Computed values

* AuNa2RbO2 (Pnnm, no. 58): HSE06 calculated smallest direct gap 3.482 eV
* PtHf6Ge2 (P31m, no. 157), Ag atom occupying a Pt lattice site, 1-in-6 replacement: PBEsol density of states within about 0.4 eV of the Fermi level 0.830 states/eV per atom
* Mo3Ti (Cmmm, no. 65), (010) slab, 4.5 Å thin film: LDA (remark: doubtful: it includes the strain energy of another functional's geometry) surface energy 3.0 J/m²
* cubic MoC (Fm-3m): r2SCAN volume 10 Å³ per atom